Calculated properties

In$_{2}$Sb$_{2}$SeTe$_{5}$ (Cm), neutral Te vacancy defect (site 3 of 5), 30-atom cell, chemical potentials of the pure elements by r2SCAN+D3(BJ) -> ΔE$_{f}$ 1.5 eV
Fe$_{4}$La$_{3}$CaO$_{12}$ (Pm), neutral O vacancy defect (site 1 of 8), 40-atom cell, chemical potentials of the pure elements by PBEsol (remark: doubtful) -> ΔE$_{f}$ 3.4 eV